Computed values

Task: estimate the LDA result for Ba2NiCl4I2 in I4/mmm (remark: doubtful: it includes the strain energy of another functional's geometry).
Answer: formation energy -1.8 eV per atom

Q: What does PET-MAD-S 1.6 (machine-learned potential) give for AlGaPSb in Cm, #8?
A: The formation energy is -0.4 eV per atom.